ordered PTe0.5Se0.5 (space group R-3m) by PBEsol -> ΔH_f 0.21 eV per atom